Computed values

[Hg(C2H8N2)(OH)(H2O)]⁺ dissolved in water, distorted seesaw, singlet, ligand bound by 2 amine N; ligand, in any protonation state: ethylenediamine by ωB97M-V/SMD//B3LYP-D4 with no outer waters -> lowest Wiberg bond order from Hg to the ligand's amine N 0.08, max WBI(Hg–N_amine) to the ligand 0.34, Hg-OH bond order (Wiberg) 0.44